Simulation summary

AuSe (space group C2/m), (010) surface plane, film thickness 5.6 Å / PBEsol / electronic density of states near the Fermi level (within about 0.2 eV): 0.412 states/eV per atom
C40 NbGe₂, (0001) surface plane, film thickness 9.1 Å / PBE / electronic density of states near the Fermi level (within about 0.2 eV): 0.871 states/eV per atom
MgZn2-type YRe₂, (101̄0) surface plane, film thickness 9.4 Å / r2SCAN / electronic density of states near the Fermi level (within about 0.2 eV): 0.581 states/eV per atom
TaP (space group P-6m2), (11-20) surface, 9.9 Å film / PBE / electronic density of states near the Fermi level (within about 0.2 eV): 0.463 states/eV per atom